DFT results

compound; space group; method; remark; formation enthalpy [eV atom⁻¹]; measured
Sc4RhNi2; R-3m; SevenNet-l3i5 (machine-learned potential); -; -0.6; -
AuIn2; Fm-3m; hybrid DFT (HSE06); doubtful: it includes the strain energy of another functional's geometry; -0.3; formation enthalpy -0.26 eV/atom (298.15 K)
Li2MgZrSe4; P2/m; WC; doubtful: it includes the strain energy of another functional's geometry; -1.3; -
Nb2MnFe2Al; Cmcm; DFT-PBEsol; -; -0.3; -
YTiIr2Al; I-4m2; hybrid DFT (HSE06); doubtful: it includes the strain energy of another functional's geometry; -1.0; -
Sr5Bi2O2; P4/mmm; MS0; -; -1.8; -
PrCoGe; P4/nmm; MACE-MPA-0 (machine-learned potential); -; -0.6; -
Rh8Sn; I4/mmm; DFT-PBEsol; -; -0.1; -
VMo4GeSi2; I4/mcm; OFR2; doubtful: it includes the strain energy of another functional's geometry; -0.3; -
NbV2Ru6Zn3; Immm; PET-OMAD-S (machine-learned potential); -; -0.2; -
MgLaPd2Al; P4/nmm; SevenNet-0 (machine-learned potential); -; -0.8; -
MgGa6Al; P4/mmm; r2SCAN-L; doubtful: it includes the strain energy of another functional's geometry; 0.1; -